Simulation summary

## Ba₃SrSn₃Si (#38)
DFT-r2SCAN results
mass per unit volume: 4.98 g/cm^3
cohesive energy: 3.53 eV/atom
density of states at the Fermi energy: 0.287 per eV per atom

## CaPdIn₄ (#63), spin-paired calculation
r2SCAN+rVV10 results
mass per unit volume: 7.22 g/cm^3
cohesive energy: 3.41 eV/atom
density of states at the Fermi energy: 0.318 per eV per atom

## Ca₃BiF₄ (#123)
DFT-r2SCAN results
mass per unit volume: 4.76 g/cm^3
cohesive energy: 4.93 eV/atom
density of states at the Fermi energy: 0.07 per eV per atom

## PdIn (#221)
DFT-r2SCAN results
mass per unit volume: 10.53 g/cm^3
E_compound − E_competing phases: 6 meV atom⁻¹
cohesive energy: 3.82 eV/atom
density of states at the Fermi energy: 0.31 per eV per atom

## BiZnTe (#166)
r2SCAN+D4 results
mass per unit volume: 6.96 g/cm^3
E_compound − E_competing phases: 100 meV atom⁻¹
density of states at the Fermi energy: 0.03 per eV per atom

## CdSb8As (P3m1), no spin
r2SCAN+rVV10 results
mass per unit volume: 6.49 g/cm^3
cohesive energy: 2.63 eV/atom
density of states at the Fermi energy: 0.28 per eV per atom

## LiPtIn2 (Fm-3m)
DFT-r2SCAN results
mass per unit volume: 10.24 g/cm^3
E_compound − E_competing phases: 21 meV atom⁻¹
cohesive energy: 3.61 eV/atom
density of states at the Fermi energy: 0.23 per eV per atom

## Ni4Be3Ge (Im-3m)
DFT-r2SCAN results
mass per unit volume: 7.16 g/cm^3
cohesive energy: 4.58 eV/atom
density of states at the Fermi energy: 0.569 per eV per atom

## TiBeB (#74)
DFT-r2SCAN results
mass per unit volume: 3.80 g/cm^3
E_compound − E_competing phases: 40 meV atom⁻¹
density of states at the Fermi energy: 0.31 per eV per atom

## Sr2BiNbO6 (R3)
DFT-r2SCAN results
mass per unit volume: 6.23 g/cm^3
E_compound − E_competing phases: 49 meV atom⁻¹
cohesive energy: 5.62 eV/atom

## Sr(SCN)2 (C2/c)
DFT-r2SCAN results
mass per unit volume: 2.51 g/cm^3
E_compound − E_competing phases: 144 meV atom⁻¹
cohesive energy: 5.21 eV/atom

## KPd₄P (#123)
DFT-r2SCAN results
mass per unit volume: 6.56 g/cm^3
cohesive energy: 3.70 eV/atom
density of states at the Fermi energy: 0.23 per eV per atom

## cubic perovskite BaNbO₃
DFT-r2SCAN results
mass per unit volume: 6.70 g/cm^3
E_compound − E_competing phases: -23 meV atom⁻¹
cohesive energy: 6.51 eV/atom

## TiGePo (#139)
r2SCAN+rVV10 results
mass per unit volume: 8.01 g/cm^3
E_compound − E_competing phases: 73 meV atom⁻¹
cohesive energy: 4.24 eV/atom
density of states at the Fermi energy: 0.12 per eV per atom

## PdSeS (#14)
rev-vdW-DF2 results
mass per unit volume: 5.83 g/cm^3

## TlSbO₂ (#15)
r2SCAN+rVV10 results
mass per unit volume: 7.47 g/cm^3
cohesive energy: 3.93 eV/atom